DFT results

Cd2HgS2Te [Imm2, orthorhombic] | DFT-HSE06 | E_form: -0.5 eV/atom
magnesium silicide (Mg2Si3) [Pnnm, orthorhombic] | PET-OMat-S (machine-learned potential) | E_form: 0.2 eV/atom
AlSSeTl [Pm, monoclinic] | rVV10 | E_form: -0.5 eV/atom
hexagonal La2O3 | SCAN+rVV10 (remark: doubtful: it includes the strain energy of another functional's geometry) | E_form: -3.8 eV/atom [measured: formation enthalpy -428.7 kcal/mol, or -3.718 eV/atom (hexagonal, 298.15 K)]